When Mo6ZrS8 in No. 2 is calculated with DFT (r2SCAN), the ΔE_f is -0.98 eV atom⁻¹.

When CsMgGaTe3 in Cmcm is calculated with optB86b-vdW, the ΔE_f is -0.78 eV atom⁻¹.